Simulation summary

When tetragonal NdZn2Al2 (I4/mmm, no. 139) is calculated with r2SCAN meta-GGA (remark: 4f moments left out), the net spin moment is 0.00 μB/atom.
When orthorhombic BeSiSb2 (Pna2_1, no. 33) is calculated with full matrix elements in PBEsol, on HSE06's bands, the full-matrix-element hole mobility is 3300 cm² V⁻¹ s⁻¹.
We ran r²SCAN+rVV10 on the (110) face of orthorhombic Zr5Pb2Te (Cmcm, no. 63) and found that its γ_surf is 1.33 J/m².
When monoclinic W6O15N (Cm, no. 8) is calculated with r2SCAN meta-GGA, the volume is 13.4 Å³ per atom.